fluorite-type F2Mg by PBEsol+D3(BJ) (remark: doubtful: it includes the strain energy of another functional's geometry) → relative energy (rutile phase = 0) 120.4 meV atom⁻¹